Within vdW-DF-C09, PtNi2Al [I-4m2] is found to have a volume per atom of 12 Å³ per atom.

Within PBEsol, Li9NTe3 [Pm-3m] is found to have a volume per atom of 17 Å³ per atom.